Computed values

| Formula | Symmetry | System | Theory | Remark | Result |
|---|---|---|---|---|---|
| HfSiO4 | I41/amd | vacancy of Hf next to a vacancy of O, charge -3, spin 1/2, about Cs symmetry, nucleus: O with 1 Si at 1.63 Å and 2 Hf at 2.19 to 2.28 Å, 1.63 Å from the atom with the most spin | PBEsol on HSE06 geometries | the sign means little, as η is near 1 | C_Q(¹⁷O) 3.09 MHz |
| α-quartz SiO2 | P3221 | Ge on Si's site next to interstitial H, charge 0, spin 1/2, about C1 symmetry, nucleus: O with 1 Si at 1.62 Å and 1 Ge at 1.80 Å, 1.8 Å from the atom with the most spin | r2SCAN on HSE06 geometries | this charge is never the stable one | C_Q(¹⁷O) -5.12 MHz; atomic spin population (Voronoi partitioning) 0.111 electrons |